Computed values

DD-PBE0 on HSE06 geometries gives a defect pair of a phosphorus atom occupying a silicon lattice site and a hydrogen interstitial in beta-silicon carbide (3C polytype, charge +1, spin 1/2, about C3v symmetry, nucleus: C with 4 Si at 1.87 to 1.90 Å, 3.56 Å from the atom with the most spin, mean of 3 alike) (remark: this charge is never the stable one) a ¹³C Fermi contact term a of 8.17 MHz, an anisotropic ¹³C HFC A_aniso (A∥ = A_iso + 2A_aniso) of 0.21 MHz and a net unpaired spin inside the atomic Voronoi polyhedron of 0.001 electrons.

r²SCAN on HSE06 geometries predicts that a substitutional cobalt dopant in cubic diamond (carbon) (charge -2, spin 3/2, about Td symmetry, nucleus: C with 4 C at 1.52 to 1.54 Å, 5.06 Å from the atom with the most spin, mean of 12 alike) (remark: in a test radical the isotropic part was over 25% off the all-electron value) has a ¹³C Fermi contact term a of 0.82 MHz and an anisotropic ¹³C HFC A_aniso (A∥ = A_iso + 2A_aniso) of 0.27 MHz.